Calculated properties

Calculations on V5Co (Cmmm) with r2SCAN meta-GGA yield a plasma frequency of 4.88 eV, a rms Fermi velocity of 3.58 ×10⁵ m/s, a resistivity times mean free path of 8.18 ×10⁻¹⁶ Ω m², a lowest plasma frequency of 3.82 eV, a highest plasma frequency of 5.60 eV and a resistivity times mean free path along best axis of 6.10 ×10⁻¹⁶ Ω m².

Calculations on NaTiNbSe4 (#8) with r2SCAN meta-GGA yield a plasma frequency of 0.93 eV, a rms Fermi velocity of 1.89 ×10⁵ m/s, a resistivity times mean free path of 119 ×10⁻¹⁶ Ω m², a lowest plasma frequency of 0.27 eV, a highest plasma frequency of 1.45 eV and a resistivity times mean free path along best axis of 53.1 ×10⁻¹⁶ Ω m².

Calculations on Ti4GeAsN2 (#187) with r2SCAN meta-GGA yield a plasma frequency of 4.11 eV, a rms Fermi velocity of 4.40 ×10⁵ m/s, a resistivity times mean free path of 14.4 ×10⁻¹⁶ Ω m², a lowest plasma frequency of 2.85 eV, a highest plasma frequency of 4.62 eV and a resistivity times mean free path along best axis of 11.4 ×10⁻¹⁶ Ω m².

Calculations on Zr3RhO (#63) with r2SCAN meta-GGA yield a plasma frequency of 3.63 eV, a rms Fermi velocity of 4.28 ×10⁵ m/s, a resistivity times mean free path of 16.5 ×10⁻¹⁶ Ω m², a lowest plasma frequency of 2.70 eV, a highest plasma frequency of 4.23 eV and a resistivity times mean free path along best axis of 12.8 ×10⁻¹⁶ Ω m².

Calculations on Hf5Ge2Sb2 (Cmce) with r2SCAN meta-GGA yield a plasma frequency of 2.17 eV, a rms Fermi velocity of 3.24 ×10⁵ m/s, a resistivity times mean free path of 36.2 ×10⁻¹⁶ Ω m², a lowest plasma frequency of 1.83 eV, a highest plasma frequency of 2.37 eV and a resistivity times mean free path along best axis of 29.8 ×10⁻¹⁶ Ω m².

With r2SCAN meta-GGA, we obtain for ScNi2P2 (I4/mmm) a plasma frequency of 4.07 eV, a rms Fermi velocity of 5.47 ×10⁵ m/s, a resistivity times mean free path of 16.5 ×10⁻¹⁶ Ω m², a lowest plasma frequency of 3.89 eV, a highest plasma frequency of 4.41 eV and a resistivity times mean free path along best axis of 14.0 ×10⁻¹⁶ Ω m².

Calculations on SrCa3Ni8 (#160) with r2SCAN meta-GGA yield a plasma frequency of 2.98 eV, a rms Fermi velocity of 2.62 ×10⁵ m/s, a resistivity times mean free path of 16.0 ×10⁻¹⁶ Ω m², a lowest plasma frequency of 2.94 eV, a highest plasma frequency of 3.01 eV and a resistivity times mean free path along best axis of 15.8 ×10⁻¹⁶ Ω m².

With r2SCAN meta-GGA, we obtain for Ca6Al2Bi (Immm) a plasma frequency of 1.88 eV, a rms Fermi velocity of 2.70 ×10⁵ m/s, a resistivity times mean free path of 42.0 ×10⁻¹⁶ Ω m², a lowest plasma frequency of 1.44 eV, a highest plasma frequency of 2.34 eV and a resistivity times mean free path along best axis of 30.7 ×10⁻¹⁶ Ω m².

Calculations on SrCa2Al4 (#71) with r2SCAN meta-GGA yield a plasma frequency of 4.22 eV, a rms Fermi velocity of 6.36 ×10⁵ m/s, a resistivity times mean free path of 18.7 ×10⁻¹⁶ Ω m², a lowest plasma frequency of 2.58 eV, a highest plasma frequency of 6.04 eV and a resistivity times mean free path along best axis of 10.0 ×10⁻¹⁶ Ω m².

Calculations on Ti8MnAl2 (#71) with r2SCAN meta-GGA yield a plasma frequency of 1.85 eV, a rms Fermi velocity of 1.82 ×10⁵ m/s, a resistivity times mean free path of 29.7 ×10⁻¹⁶ Ω m², a lowest plasma frequency of 0.96 eV, a highest plasma frequency of 2.27 eV and a resistivity times mean free path along best axis of 19.8 ×10⁻¹⁶ Ω m².

Calculations on Hf2FeIr (#123) with r2SCAN meta-GGA yield a plasma frequency of 4.61 eV, a rms Fermi velocity of 5.65 ×10⁵ m/s, a resistivity times mean free path of 13.7 ×10⁻¹⁶ Ω m², a lowest plasma frequency of 4.41 eV, a highest plasma frequency of 4.70 eV and a resistivity times mean free path along best axis of 13.0 ×10⁻¹⁶ Ω m².

Calculations on LiY2Te3 (#71) with r²SCAN+rVV10 yield a plasma frequency of 3.36 eV, a rms Fermi velocity of 6.02 ×10⁵ m/s, a resistivity times mean free path of 27.1 ×10⁻¹⁶ Ω m², a lowest plasma frequency of 2.79 eV, a highest plasma frequency of 3.64 eV and a resistivity times mean free path along best axis of 22.4 ×10⁻¹⁶ Ω m².